Computed values

Compound  Symmetry  Method  Remark  ΔE_f [eV atom⁻¹]
KLiCd3O4  Cm, No. 8  PBEsol+D3  doubtful: it includes the strain energy of another functional's geometry  -1.39
YRu3B2  P6/mmm  GGA-PBEsol  -  -0.48